Relaxed structures from a DFT study of interstitial H near the interface of pseudomorphic In0.5Ga0.5P on GaAs(001)

They can include metastable forms and reference structures, such as a clean host or a free molecule. Learned potentials proposed many of the starting structures, and made any amorphous part.

A periodic cell (As48Ga76HIn20P48, charge +1), relaxed in r2SCAN:
193
Lattice="11.3359 0 0 0 11.3359 0 0 0 33.8213" pbc="T T T"
Ga 0.004 0.004 0.64
Ga 5.674 0.007 0.638
Ga 2.838 2.843 0.602
Ga 8.505 2.838 0.606
Ga 0.008 5.673 0.636
Ga 5.675 5.675 0.64
Ga 2.84 8.51 0.606
Ga 8.508 8.509 0.604
As 1.41 1.448 2.038
As 7.079 1.443 2.046
As 4.268 4.236 2.042
As 9.939 4.234 2.038
As 1.412 7.114 2.042
As 7.082 7.115 2.043
As 4.269 9.906 2.043
As 9.934 9.903 2.046
Ga 2.844 0.018 3.419
Ga 8.506 0.005 3.433
Ga 2.845 5.68 3.422
Ga 8.519 5.679 3.419
Ga 5.672 2.841 3.469
Ga 11.334 2.833 3.468
Ga 0.006 8.507 3.469
Ga 5.681 8.516 3.469
As 4.252 1.418 4.876
As 9.917 1.413 4.878
As 1.427 4.265 4.857
As 7.114 4.261 4.855
As 4.257 7.089 4.867
As 9.922 7.084 4.876
As 7.097 9.935 4.88
As 1.423 9.952 4.854
Ga 5.715 5.688 6.25
Ga 2.853 8.551 6.246
Ga 0.001 0.003 6.289
Ga 5.676 0.012 6.29
Ga 2.818 2.839 6.266
Ga 8.503 2.836 6.285
Ga 0.004 5.653 6.27
Ga 8.513 8.511 6.287
As 1.426 1.417 7.709
As 7.086 1.426 7.718
As 4.308 4.231 7.66
As 9.917 4.26 7.709
As 1.396 7.144 7.66
As 7.098 7.095 7.712
As 4.259 9.932 7.712
As 9.926 9.921 7.717
Ga 3.139 5.974 8.832
Ga 2.838 0.003 9.135
Ga 11.264 2.763 9.086
Ga 8.504 5.673 9.135
Ga 5.706 8.541 9.121
Ga 8.494 11.329 9.131
Ga 5.687 2.836 9.155
Ga 0.001 8.522 9.155
H 2.112 4.939 9.954
As 4.253 1.418 10.556
As 9.894 1.394 10.573
As 7.097 4.251 10.559
As 4.304 7.139 10.585
As 9.918 7.09 10.555
As 1.417 9.931 10.559
As 7.093 9.927 10.569
As 1.189 4.023 10.783
Ga 8.486 2.824 11.995
Ga 5.683 5.646 11.985
Ga 2.811 8.518 11.989
Ga 8.497 8.497 11.989
Ga 5.662 11.332 11.985
Ga 11.324 11.321 11.991
Ga 2.865 2.747 12.073
Ga 11.249 5.701 12.068
As 1.401 1.364 13.444
As 7.079 1.4 13.405
As 9.87 4.24 13.443
As 4.242 4.26 13.405
As 1.422 7.074 13.405
As 7.082 7.071 13.401
As 4.24 9.921 13.401
As 9.905 9.917 13.405
Ga 5.662 2.826 14.809
Ga 11.325 2.824 14.824
Ga 5.66 8.495 14.802
Ga 11.327 8.497 14.809
Ga 8.493 11.327 14.85
Ga 2.827 5.661 14.857
Ga 8.47 5.664 14.874
Ga 2.829 11.304 14.875
As 4.255 1.431 16.236
As 9.918 1.427 16.242
As 1.398 4.222 16.239
As 4.256 7.102 16.235
As 9.921 7.1 16.236
As 7.064 9.888 16.233
As 7.052 4.218 16.25
As 1.394 9.876 16.251
Ga 5.653 5.662 17.649
Ga 11.327 5.662 17.643
Ga 5.662 11.329 17.641
Ga 11.327 11.327 17.646
Ga 2.827 2.826 17.677
Ga 8.492 2.825 17.681
Ga 2.827 8.488 17.684
Ga 8.494 8.497 17.675
P 1.465 1.326 18.96
P 7.132 1.324 18.963
P 4.184 4.328 18.965
P 9.855 4.328 18.96
P 1.464 6.99 18.965
P 7.133 6.995 18.96
P 4.189 9.996 18.959
P 9.854 9.995 18.963
In 5.661 2.828 20.382
In 11.33 2.829 20.381
Ga 2.825 5.66 20.405
Ga 8.495 5.663 20.399
In 5.662 8.497 20.382
In 11.329 8.496 20.382
Ga 2.828 11.33 20.399
Ga 8.495 11.33 20.402
P 4.114 1.425 21.799
P 9.782 1.425 21.799
P 1.54 4.231 21.802
P 7.21 4.233 21.798
P 4.114 7.093 21.798
P 9.781 7.093 21.799
P 1.543 9.901 21.798
P 7.21 9.9 21.8
Ga 2.83 2.829 23.232
Ga 8.498 2.831 23.23
In 5.664 5.665 23.208
In 11.331 5.665 23.21
Ga 2.83 8.499 23.23
Ga 8.498 8.498 23.231
In 5.664 11.333 23.209
In 11.332 11.333 23.208
P 1.53 1.414 24.634
P 7.199 1.415 24.633
P 4.13 4.247 24.633
P 9.797 4.247 24.634
P 1.531 7.083 24.633
P 7.199 7.083 24.634
P 4.13 9.915 24.633
P 9.798 9.915 24.633
Ga 8.5 -0.001 26.046
Ga 2.832 5.667 26.045
Ga 8.5 5.667 26.046
Ga 2.832 11.335 26.046
In 5.666 2.833 26.06
In 11.334 2.833 26.06
In 5.666 8.502 26.06
In 11.334 8.501 26.06
P 4.132 1.405 27.468
P 9.8 1.404 27.468
P 1.533 4.263 27.468
P 7.201 4.263 27.469
P 4.133 7.073 27.468
P 9.8 7.072 27.468
P 1.533 9.931 27.469
P 7.201 9.931 27.469
In 0.001 0.002 28.912
In 5.669 0.002 28.912
Ga 2.835 2.836 28.861
Ga 8.502 2.835 28.861
In 0.001 5.67 28.912
In 5.669 5.67 28.911
Ga 2.835 8.504 28.86
Ga 8.503 8.503 28.861
P 1.55 1.445 30.303
P 7.218 1.445 30.303
P 4.121 4.228 30.302
P 9.788 4.227 30.303
P 1.55 7.114 30.302
P 7.218 7.113 30.303
P 4.12 9.895 30.303
P 9.789 9.895 30.303
Ga 2.837 0.004 31.692
Ga 8.505 0.004 31.692
In 0.002 2.838 31.738
In 5.671 2.839 31.737
Ga 2.839 5.673 31.691
Ga 8.505 5.672 31.693
In 0.004 8.506 31.737
In 5.672 8.507 31.737
P 4.193 1.332 33.141
P 9.86 1.331 33.142
P 1.483 4.347 33.138
P 7.15 4.345 33.142
P 4.194 7 33.142
P 9.862 7 33.141
P 1.482 10.013 33.142
P 7.15 10.014 33.141

A periodic cell (As48Ga76HIn20P48, charge +1), relaxed in r2SCAN:
193
Lattice="11.3359 0 0 0 11.3359 0 0 0 33.8213" pbc="T T T"
Ga 5.665 0.003 0.641
Ga 11.333 0.004 0.645
Ga 2.83 2.839 0.608
Ga 8.497 2.837 0.611
Ga 0 5.669 0.639
Ga 5.665 5.672 0.644
Ga 2.832 8.507 0.611
Ga 8.499 8.506 0.607
As 1.401 1.446 2.046
As 7.067 1.441 2.047
As 4.256 4.235 2.046
As 9.93 4.232 2.042
As 1.403 7.108 2.042
As 7.071 7.113 2.045
As 4.26 9.905 2.047
As 9.925 9.901 2.045
Ga 2.833 0.012 3.43
Ga 8.495 0.003 3.432
Ga 2.832 5.676 3.433
Ga 8.504 5.673 3.424
Ga 5.657 2.836 3.473
Ga 11.329 2.837 3.476
Ga 5.667 8.51 3.474
Ga 11.332 8.501 3.466
As 4.237 1.419 4.885
As 9.908 1.408 4.874
As 1.417 4.265 4.873
As 7.092 4.26 4.857
As 4.247 7.085 4.874
As 9.909 7.083 4.873
As 1.421 9.926 4.857
As 7.085 9.933 4.879
Ga 5.662 0.007 6.289
Ga 2.821 2.848 6.293
Ga 8.481 2.828 6.273
Ga 5.684 5.672 6.267
Ga 11.332 5.673 6.279
Ga 2.841 8.524 6.273
Ga 8.499 8.506 6.283
Ga 11.333 11.321 6.267
As 1.387 1.407 7.693
As 7.067 1.428 7.716
As 4.264 4.279 7.693
As 9.888 4.264 7.688
As 1.404 7.119 7.687
As 7.078 7.096 7.707
As 4.243 9.936 7.716
As 9.911 9.924 7.707
Ga 2.828 0.022 9.134
Ga 8.488 0 9.118
Ga 5.647 2.841 9.134
Ga 11.233 2.787 9.073
Ga 8.469 5.653 9.117
Ga 2.884 5.772 9.072
Ga 0.016 8.535 9.116
Ga 5.669 8.518 9.117
H 2.414 3.249 9.561
As 1.536 4.133 10.422
As 9.911 7.096 10.512
As 7.095 9.907 10.547
As 4.273 1.399 10.585
As 9.896 1.402 10.564
As 7.069 4.25 10.554
As 4.271 7.112 10.563
As 1.417 9.933 10.553
Ga 8.471 2.821 11.959
Ga 5.671 5.671 11.975
Ga 2.848 8.533 11.958
Ga 8.496 8.508 11.987
Ga 5.691 11.313 11.981
Ga 11.334 11.333 11.975
Ga 2.889 2.781 12.075
Ga 11.112 5.893 12.213
As 1.412 1.387 13.419
As 7.093 1.401 13.403
As 9.892 4.212 13.417
As 4.268 4.271 13.42
As 1.471 7.096 13.415
As 7.093 7.073 13.397
As 4.254 9.925 13.403
As 9.918 9.925 13.396
Ga 0.019 2.819 14.829
Ga 5.679 2.823 14.81
Ga 5.672 8.499 14.802
Ga 11.331 8.517 14.818
Ga 8.505 11.332 14.847
Ga 2.85 5.649 14.875
Ga 8.485 5.674 14.865
Ga 2.845 11.326 14.855
As 4.267 1.436 16.237
As 9.931 1.432 16.238
As 1.408 4.226 16.248
As 7.076 4.218 16.243
As 4.271 7.108 16.239
As 9.935 7.103 16.235
As 1.416 9.893 16.243
As 7.076 9.894 16.232
Ga 0.001 5.667 17.65
Ga 5.672 5.666 17.646
Ga 0.002 11.332 17.645
Ga 5.673 11.331 17.642
Ga 2.842 2.827 17.682
Ga 8.509 2.828 17.683
Ga 2.84 8.495 17.684
Ga 8.502 8.502 17.675
P 1.476 1.329 18.961
P 7.143 1.329 18.961
P 4.199 4.332 18.962
P 9.867 4.333 18.964
P 1.476 6.997 18.964
P 7.145 6.999 18.96
P 4.2 10.001 18.961
P 9.866 9.999 18.96
In 0.004 2.831 20.385
In 5.672 2.83 20.385
Ga 2.837 5.664 20.404
Ga 8.504 5.666 20.403
In 0.002 8.5 20.385
In 5.671 8.499 20.384
Ga 2.838 11.333 20.403
Ga 8.504 11.333 20.402
P 4.122 1.428 21.8
P 9.79 1.428 21.799
P 1.55 4.235 21.8
P 7.218 4.237 21.799
P 4.122 7.096 21.799
P 9.79 7.097 21.8
P 1.55 9.904 21.799
P 7.218 9.904 21.799
Ga 2.836 2.832 23.234
Ga 8.504 2.833 23.233
In 0.002 5.666 23.212
In 5.669 5.666 23.212
Ga 2.836 8.501 23.233
Ga 8.504 8.501 23.234
In 0.002 11.335 23.212
In 5.67 11.334 23.212
P 1.535 1.418 24.635
P 7.203 1.418 24.634
P 4.134 4.25 24.635
P 9.802 4.249 24.634
P 1.535 7.086 24.634
P 7.203 7.086 24.634
P 4.134 9.917 24.634
P 9.802 9.918 24.635
Ga 2.834 0 26.049
Ga 8.502 0 26.049
Ga 2.834 5.668 26.049
Ga 8.502 5.668 26.049
In 0 2.834 26.064
In 5.668 2.833 26.064
In 0 8.502 26.064
In 5.668 8.502 26.064
P 4.133 1.405 27.47
P 9.801 1.405 27.47
P 1.533 4.265 27.47
P 7.202 4.264 27.469
P 4.133 7.074 27.47
P 9.801 7.073 27.47
P 1.534 9.932 27.469
P 7.201 9.932 27.47
In -0.001 0.001 28.915
In 5.667 0.001 28.916
Ga 2.833 2.836 28.864
Ga 8.501 2.835 28.864
In -0.001 5.669 28.916
In 5.668 5.669 28.915
Ga 2.833 8.504 28.864
Ga 8.501 8.503 28.864
P 1.546 1.445 30.305
P 7.215 1.446 30.305
P 4.118 4.227 30.305
P 9.785 4.227 30.305
P 1.547 7.114 30.305
P 7.215 7.113 30.305
P 4.117 9.895 30.305
P 9.786 9.895 30.305
Ga 2.832 0.003 31.696
Ga 8.5 0.003 31.695
In 5.666 2.837 31.742
In 11.333 2.835 31.741
Ga 2.833 5.672 31.695
Ga 8.5 5.67 31.696
In 5.666 8.504 31.741
In 11.335 8.505 31.742
P 4.186 1.331 33.144
P 9.854 1.33 33.145
P 1.476 4.343 33.139
P 7.143 4.345 33.145
P 4.187 6.999 33.145
P 9.855 6.997 33.143
P 1.476 10.013 33.145
P 7.144 10.012 33.142

A periodic cell (As48Ga76HIn20P48, charge +1), relaxed in r2SCAN:
193
Lattice="11.3359 0 0 0 11.3359 0 0 0 33.8213" pbc="T T T"
Ga 2.839 2.829 0.597
Ga 8.505 2.832 0.602
Ga 0.002 5.666 0.634
Ga 5.671 5.666 0.635
Ga 2.836 8.499 0.602
Ga 8.505 8.499 0.6
Ga 0.003 11.333 0.635
Ga 5.67 11.334 0.634
As 1.413 1.435 2.034
As 7.077 1.435 2.038
As 4.266 4.222 2.034
As 9.934 4.227 2.038
As 1.408 7.103 2.038
As 7.079 7.103 2.037
As 4.266 9.894 2.037
As 9.934 9.892 2.036
Ga 2.837 5.658 3.417
Ga 8.507 5.666 3.425
Ga 2.837 11.331 3.422
Ga 8.506 11.331 3.42
Ga 0.011 2.832 3.459
Ga 5.673 2.832 3.465
Ga 0.002 8.497 3.467
Ga 5.673 8.498 3.462
As 4.249 1.406 4.864
As 9.929 1.403 4.853
As 1.426 4.256 4.868
As 7.096 4.255 4.866
As 4.253 7.063 4.853
As 9.919 7.072 4.87
As 1.427 9.921 4.866
As 7.097 9.92 4.863
Ga 2.839 2.83 6.27
Ga 8.53 2.834 6.254
Ga 0.005 5.663 6.282
Ga 5.675 5.668 6.274
Ga 2.835 8.475 6.254
Ga 8.507 8.497 6.276
Ga 0 11.329 6.274
Ga 5.673 11.331 6.264
As 1.413 1.421 7.696
As 7.12 1.407 7.667
As 9.926 4.245 7.704
As 4.249 4.253 7.696
As 1.421 7.081 7.704
As 7.09 7.08 7.699
As 4.264 9.882 7.667
As 9.927 9.912 7.699
Ga 5.75 2.881 9.04
Ga 2.787 11.254 9.04
Ga 11.318 2.812 9.121
Ga 2.856 5.686 9.121
Ga 8.506 5.667 9.116
Ga 0.001 8.498 9.116
Ga 5.677 8.492 9.112
Ga 8.512 11.327 9.112
As 4.469 1.201 10.314
As 9.902 1.422 10.546
As 1.369 4.297 10.523
As 4.249 7.105 10.546
As 9.912 7.095 10.537
As 7.115 9.887 10.534
As 7.088 4.258 10.55
As 1.408 9.913 10.55
H 3.591 2.082 11.21
Ga 11.308 -0.001 11.946
Ga 5.669 5.696 11.947
Ga 8.498 2.842 11.974
Ga 11.299 5.706 11.978
Ga 2.827 8.506 11.975
Ga 8.512 8.492 11.975
Ga 5.741 11.263 12.002
Ga 2.522 3.146 12.293
As 1.36 1.383 13.441
As 7.086 1.421 13.39
As 4.272 4.324 13.444
As 9.899 4.271 13.392
As 1.412 7.091 13.393
As 7.083 7.084 13.39
As 4.233 9.933 13.391
As 9.907 9.935 13.39
Ga 8.493 0.006 14.838
Ga 5.663 2.823 14.815
Ga 11.286 2.854 14.834
Ga 8.489 5.679 14.84
Ga 5.662 8.512 14.794
Ga 11.326 8.515 14.795
Ga 2.845 0.004 14.861
Ga 2.814 5.72 14.881
As 4.254 1.449 16.242
As 9.903 1.441 16.246
As 1.393 4.241 16.234
As 7.064 4.238 16.227
As 4.263 7.136 16.247
As 9.921 7.117 16.223
As 1.396 9.906 16.228
As 7.066 9.904 16.225
Ga 5.665 0.003 17.64
Ga 11.329 0.008 17.639
Ga 5.66 5.675 17.639
Ga 11.322 5.682 17.638
Ga 2.821 2.847 17.677
Ga 8.484 2.845 17.68
Ga 2.823 8.521 17.681
Ga 8.495 8.509 17.666
P 1.464 1.342 18.956
P 7.128 1.34 18.96
P 4.187 4.345 18.955
P 9.853 4.345 18.955
P 1.463 7.011 18.955
P 7.134 7.009 18.953
P 4.189 10.016 18.96
P 9.855 10.01 18.953
Ga 2.827 0.011 20.399
Ga 8.495 0.006 20.396
In 5.657 2.842 20.38
In 11.326 2.844 20.378
Ga 2.825 5.678 20.396
Ga 8.494 5.677 20.396
In 5.662 8.508 20.377
In 11.327 8.511 20.378
P 4.112 1.438 21.797
P 9.781 1.436 21.793
P 1.541 4.245 21.792
P 7.209 4.245 21.793
P 4.114 7.105 21.793
P 9.781 7.105 21.794
P 1.542 9.913 21.793
P 7.21 9.912 21.793
In 5.663 0.006 23.205
In 11.33 0.007 23.205
Ga 2.827 2.841 23.228
Ga 8.496 2.84 23.226
In 5.662 5.674 23.205
In 11.33 5.674 23.205
Ga 2.828 8.508 23.226
Ga 8.496 8.508 23.227
P 1.529 1.423 24.628
P 7.198 1.423 24.627
P 4.129 4.255 24.628
P 9.797 4.254 24.627
P 1.53 7.091 24.627
P 7.198 7.09 24.628
P 4.13 9.922 24.627
P 9.797 9.922 24.628
Ga 2.83 0.004 26.042
Ga 8.498 0.004 26.041
Ga 2.83 5.672 26.042
Ga 8.498 5.672 26.041
In 5.664 2.838 26.056
In 11.332 2.838 26.057
In 5.664 8.506 26.056
In 11.332 8.506 26.056
P 4.131 1.407 27.463
P 9.799 1.407 27.463
P 1.532 4.266 27.463
P 7.2 4.266 27.463
P 4.132 7.075 27.463
P 9.8 7.075 27.463
P 1.532 9.934 27.463
P 7.2 9.934 27.463
In 5.666 0.002 28.908
In 11.334 0.002 28.908
Ga 2.832 2.836 28.857
Ga 8.5 2.836 28.856
In 5.666 5.67 28.908
In 11.334 5.67 28.908
Ga 2.832 8.503 28.856
Ga 8.5 8.504 28.857
P 1.548 1.443 30.298
P 7.217 1.443 30.297
P 4.119 4.225 30.297
P 9.787 4.225 30.297
P 1.549 7.111 30.297
P 7.216 7.111 30.298
P 4.12 9.892 30.297
P 9.787 9.893 30.297
Ga 8.502 0 31.688
In 0 2.834 31.734
In 5.669 2.834 31.732
Ga 2.835 5.668 31.688
Ga 8.502 5.667 31.688
In 0.001 8.502 31.733
In 5.668 8.502 31.734
Ga 2.835 11.335 31.687
P 4.193 1.324 33.133
P 9.859 1.325 33.137
P 1.48 4.339 33.136
P 7.149 4.339 33.136
P 4.191 6.993 33.136
P 9.86 6.993 33.135
P 1.48 10.007 33.136
P 7.148 10.007 33.136

A periodic cell (As48Ga76HIn20P48, net moment 1 μB), relaxed in r2SCAN:
193
Lattice="11.3359 0 0 0 11.3359 0 0 0 33.8213" pbc="T T T"
Ga 2.835 2.839 0.624
Ga 8.503 2.838 0.624
Ga 2.835 8.507 0.624
Ga 8.502 8.506 0.624
Ga 0.001 0.005 0.657
Ga 5.669 0.005 0.658
Ga 0.001 5.673 0.658
Ga 5.669 5.672 0.655
As 1.407 1.443 2.056
As 7.075 1.444 2.058
As 4.264 4.235 2.056
As 9.932 4.234 2.058
As 1.407 7.112 2.058
As 7.074 7.11 2.056
As 4.263 9.902 2.058
As 9.931 9.902 2.056
Ga 8.503 5.673 3.45
Ga 2.836 0.007 3.451
Ga 8.505 0.005 3.45
Ga 0.004 2.839 3.492
Ga 5.67 2.841 3.492
Ga 2.838 5.674 3.45
Ga 0.002 8.509 3.493
Ga 5.669 8.506 3.491
As 4.248 1.418 4.887
As 9.919 1.414 4.887
As 1.428 4.264 4.887
As 7.094 4.264 4.889
As 4.248 7.084 4.889
As 9.914 7.083 4.886
As 1.424 9.934 4.888
As 7.092 9.93 4.884
Ga 0.005 0.008 6.309
Ga 5.672 0.006 6.298
Ga 2.841 2.844 6.307
Ga 8.505 2.836 6.303
Ga 0.005 5.676 6.299
Ga 5.671 5.673 6.306
Ga 2.833 8.508 6.304
Ga 8.505 8.51 6.302
As 1.421 1.427 7.724
As 7.088 1.416 7.715
As 4.259 4.259 7.727
As 9.932 4.252 7.714
As 1.415 7.092 7.719
As 7.086 7.096 7.721
As 4.251 9.932 7.715
As 9.923 9.923 7.721
Ga 2.839 0.011 9.144
Ga 8.506 0.006 9.137
Ga 0.01 2.845 9.146
Ga 5.68 2.838 9.141
Ga 2.841 5.685 9.145
Ga 8.531 5.691 9.121
Ga 0.005 8.51 9.137
Ga 5.677 8.529 9.13
As 7.152 4.232 10.535
As 4.231 7.149 10.544
As 4.258 1.427 10.563
As 9.928 1.42 10.555
As 1.426 4.259 10.563
As 9.928 7.098 10.56
As 1.411 9.931 10.556
As 7.09 9.927 10.559
H 4.698 4.465 10.771
Ga 5.576 5.597 11.902
Ga 5.667 0.002 11.974
Ga 2.836 2.838 11.992
Ga 8.529 2.82 11.995
Ga 0.003 5.67 11.974
Ga 2.82 8.531 11.988
Ga 8.483 8.486 11.98
Ga 11.324 11.33 11.976
As 1.412 1.402 13.394
As 7.088 1.411 13.396
As 9.921 4.264 13.4
As 7.048 7.034 13.351
As 1.42 7.082 13.396
As 4.245 9.936 13.4
As 9.899 9.918 13.391
As 4.219 4.246 13.454
Ga 2.826 0.001 14.837
Ga 5.672 2.824 14.812
Ga 11.333 2.829 14.793
Ga 8.482 5.668 14.818
Ga 5.663 8.483 14.771
Ga 11.326 8.501 14.789
Ga 8.495 11.33 14.834
Ga 2.813 5.679 14.861
As 4.255 1.433 16.235
As 9.923 1.436 16.226
As 1.391 4.225 16.238
As 7.072 4.229 16.231
As 4.259 7.113 16.233
As 9.915 7.104 16.217
As 1.397 9.894 16.226
As 7.063 9.884 16.215
Ga 5.662 5.667 17.629
Ga 11.318 5.667 17.628
Ga 5.661 11.323 17.626
Ga 11.329 11.334 17.627
Ga 2.829 2.834 17.666
Ga 8.498 2.831 17.663
Ga 2.826 8.504 17.664
Ga 8.495 8.499 17.657
P 7.134 1.326 18.95
P 1.466 1.33 18.955
P 4.19 4.335 18.955
P 9.854 4.333 18.958
P 1.463 6.998 18.951
P 7.135 7 18.954
P 4.188 10.001 18.958
P 9.856 10.001 18.951
Ga 2.828 0 20.392
In 5.663 2.83 20.368
In 11.331 2.833 20.371
Ga 2.826 5.668 20.389
Ga 8.494 5.667 20.392
In 5.662 8.499 20.371
In 11.329 8.501 20.369
Ga 8.496 11.334 20.389
P 4.115 1.431 21.795
P 9.782 1.429 21.794
P 1.542 4.237 21.795
P 7.209 4.235 21.795
P 4.113 7.097 21.795
P 9.782 7.098 21.795
P 1.541 9.904 21.795
P 7.21 9.904 21.795
In 5.664 0 23.203
In 11.331 0 23.203
Ga 2.83 2.835 23.226
Ga 8.497 2.833 23.226
In 5.662 5.667 23.203
In 11.331 5.668 23.203
Ga 2.829 8.502 23.226
Ga 8.497 8.502 23.226
P 1.53 1.418 24.632
P 7.198 1.418 24.633
P 4.129 4.251 24.634
P 9.797 4.25 24.632
P 1.53 7.086 24.633
P 7.197 7.085 24.632
P 4.129 9.919 24.633
P 9.797 9.918 24.633
Ga 2.83 0.001 26.047
Ga 8.498 0.001 26.047
Ga 2.83 5.669 26.047
Ga 8.498 5.669 26.046
In 5.665 2.835 26.061
In 11.333 2.835 26.061
In 5.665 8.503 26.061
In 11.333 8.503 26.061
P 4.131 1.406 27.471
P 9.799 1.406 27.472
P 1.531 4.264 27.472
P 7.199 4.265 27.472
P 4.131 7.074 27.472
P 9.798 7.074 27.471
P 1.531 9.933 27.472
P 7.199 9.932 27.471
In 5.666 0.002 28.919
In 11.334 0.003 28.919
Ga 2.832 2.836 28.868
Ga 8.5 2.836 28.868
In 5.666 5.671 28.919
In 11.334 5.67 28.919
Ga 2.832 8.504 28.868
Ga 8.5 8.504 28.868
P 1.547 1.446 30.31
P 7.215 1.446 30.309
P 4.118 4.227 30.31
P 9.786 4.227 30.31
P 1.547 7.114 30.309
P 7.215 7.114 30.31
P 4.118 9.895 30.31
P 9.786 9.895 30.31
Ga 2.834 0.004 31.705
Ga 8.501 0.003 31.705
Ga 2.833 5.672 31.705
Ga 8.502 5.671 31.705
In 0 2.838 31.751
In 5.668 2.837 31.751
In -0.001 8.506 31.751
In 5.668 8.506 31.751
P 4.19 1.331 33.152
P 9.857 1.331 33.151
P 1.478 4.345 33.152
P 7.147 4.345 33.151
P 4.189 6.999 33.151
P 9.858 6.998 33.152
P 1.478 10.013 33.151
P 7.146 10.013 33.152

A periodic cell (As48Ga76HIn20P48, charge -1), relaxed in r2SCAN:
193
Lattice="11.3359 0 0 0 11.3359 0 0 0 33.8213" pbc="T T T"
Ga 5.661 0.007 0.65
Ga 8.494 2.842 0.625
Ga 2.815 2.852 0.598
Ga 2.826 8.51 0.625
Ga 8.493 8.511 0.608
Ga 11.327 0.01 0.651
Ga 5.657 5.676 0.651
Ga 11.326 5.677 0.655
As 7.062 1.446 2.048
As 1.392 1.468 2.031
As 4.233 4.241 2.031
As 7.066 7.121 2.037
As 4.255 9.91 2.049
As 9.917 9.904 2.037
As 9.921 4.241 2.053
As 1.395 7.116 2.053
Ga 2.825 0.039 3.422
Ga 8.495 0.003 3.444
Ga 8.487 5.686 3.443
Ga 5.629 2.842 3.464
Ga 11.328 2.847 3.496
Ga 2.821 5.676 3.455
Ga 5.665 8.51 3.486
Ga 11.319 8.516 3.485
As 7.031 4.282 4.833
As 1.399 9.986 4.833
As 4.235 1.419 4.885
As 9.894 1.419 4.873
As 1.41 4.271 4.894
As 4.236 7.097 4.873
As 9.902 7.089 4.879
As 7.08 9.937 4.882
Ga 8.432 2.856 6.232
Ga 2.812 8.572 6.234
Ga 5.66 0.008 6.315
Ga 11.325 0.02 6.307
Ga 2.825 2.844 6.315
Ga 5.649 5.679 6.307
Ga 11.319 5.685 6.329
Ga 8.492 8.512 6.305
As 9.842 4.22 7.639
As 1.445 7.164 7.64
As 1.425 1.411 7.734
As 7.083 1.427 7.711
As 4.26 4.242 7.734
As 7.078 7.087 7.719
As 4.244 9.918 7.711
As 9.919 9.925 7.719
Ga 8.505 0.011 9.139
Ga 11.284 2.825 9.087
Ga 2.844 5.72 9.088
Ga 8.526 5.672 9.13
Ga 5.659 8.5 9.138
Ga 11.332 8.479 9.129
Ga 5.676 2.821 9.16
Ga 2.848 11.328 9.161
As 0.749 4.919 9.896
As 7.066 9.937 10.548
As 4.289 1.381 10.584
As 9.939 1.408 10.568
As 7.102 4.249 10.559
As 4.264 7.07 10.568
As 9.863 7.144 10.579
As 1.417 9.9 10.559
H 2.03 3.616 11.167
Ga 8.519 2.828 11.977
Ga 5.681 5.646 11.992
Ga 11.295 5.71 11.991
Ga 2.841 8.486 11.978
Ga 8.462 8.543 11.964
Ga 0.022 11.322 11.993
Ga 5.684 11.321 11.982
Ga 2.921 2.741 12.069
As 1.458 1.348 13.449
As 7.113 1.395 13.403
As 4.303 4.224 13.444
As 9.937 4.237 13.409
As 1.444 7.054 13.408
As 7.103 7.071 13.402
As 4.26 9.905 13.404
As 9.92 9.914 13.403
Ga 0.03 2.804 14.793
Ga 5.716 2.819 14.822
Ga 2.865 5.639 14.838
Ga 8.518 5.651 14.834
Ga 0.017 8.485 14.79
Ga 5.679 8.479 14.795
Ga 8.525 11.326 14.84
Ga 2.848 11.286 14.87
As 4.284 1.419 16.238
As 9.95 1.428 16.242
As 1.422 4.211 16.234
As 4.276 7.09 16.242
As 9.946 7.092 16.232
As 7.086 9.883 16.23
As 7.107 4.217 16.257
As 1.414 9.86 16.259
Ga 0.016 5.652 17.628
Ga 5.684 5.653 17.635
Ga 0.015 11.32 17.635
Ga 5.684 11.32 17.634
Ga 2.852 2.816 17.662
Ga 8.531 2.823 17.678
Ga 2.846 8.473 17.678
Ga 8.515 8.489 17.658
P 1.488 1.318 18.962
P 7.157 1.319 18.963
P 4.208 4.321 18.963
P 9.885 4.327 18.973
P 1.484 6.977 18.972
P 7.156 6.989 18.962
P 4.208 9.988 18.963
P 9.873 9.99 18.963
In 0.019 2.82 20.375
In 5.681 2.82 20.37
Ga 2.846 5.649 20.398
Ga 8.516 5.659 20.395
In 0.011 8.489 20.371
In 5.681 8.489 20.372
Ga 2.848 11.323 20.393
Ga 8.514 11.323 20.394
P 4.13 1.422 21.801
P 9.798 1.422 21.801
P 1.559 4.224 21.807
P 7.225 4.228 21.799
P 4.13 7.089 21.801
P 9.797 7.092 21.803
P 1.556 9.895 21.799
P 7.225 9.895 21.802
Ga 2.845 2.824 23.23
Ga 8.511 2.826 23.226
In 0.008 5.659 23.204
In 5.677 5.659 23.203
Ga 2.842 8.493 23.227
Ga 8.51 8.495 23.229
In 0.009 11.327 23.203
In 5.676 11.327 23.204
P 1.539 1.411 24.635
P 7.207 1.412 24.634
P 4.14 4.246 24.636
P 9.807 4.246 24.635
P 1.539 7.08 24.635
P 7.207 7.08 24.634
P 4.138 9.914 24.635
P 9.807 9.914 24.636
Ga 2.838 5.664 26.047
Ga 8.506 5.665 26.046
Ga 2.838 11.332 26.046
Ga 8.506 11.333 26.046
In 0.005 2.829 26.06
In 5.672 2.829 26.061
In 0.004 8.497 26.06
In 5.672 8.497 26.06
P 4.134 1.404 27.47
P 9.803 1.404 27.47
P 1.535 4.263 27.47
P 7.202 4.263 27.468
P 4.135 7.072 27.47
P 9.802 7.072 27.47
P 1.534 9.932 27.468
P 7.203 9.931 27.47
In 0 0 28.917
In 5.668 0 28.917
Ga 2.833 2.835 28.867
Ga 8.5 2.835 28.863
In -0.001 5.668 28.917
In 5.668 5.668 28.917
Ga 2.833 8.504 28.862
Ga 8.502 8.503 28.866
P 1.544 1.447 30.304
P 7.212 1.449 30.301
P 4.116 4.228 30.305
P 9.781 4.228 30.301
P 1.544 7.119 30.299
P 7.212 7.115 30.304
P 4.115 9.896 30.302
P 9.784 9.896 30.305
Ga 2.829 0.004 31.701
Ga 8.497 0.007 31.699
In 5.665 2.838 31.749
In 11.326 2.838 31.745
Ga 2.828 5.678 31.697
Ga 8.497 5.671 31.701
In 5.661 8.506 31.747
In 11.333 8.507 31.749
P 4.181 1.334 33.141
P 9.848 1.335 33.143
P 7.14 4.348 33.145
P 1.462 4.358 33.13
P 4.18 7.003 33.142
P 9.851 7 33.14
P 1.472 10.017 33.145
P 7.138 10.019 33.136
